crystal  system  method  remark  quadrupole coupling C_Q of ¹⁷O [MHz]
amorphous InGaZnO4  O atom (bonded to 1 In and 2 Ga; 3.97 Å from the defect) at interstitial H (charge -1; as H on metal; nearest metals Zn at 1.7 Å, In at 1.9 Å, Zn at 2.6 Å, Zn at 3.4 Å and Ga at 3.4 Å)  HSE06 on r2SCAN geometries  such values missed their lab check; a learned potential made the glass; usually not the lowest form at this charge  5.97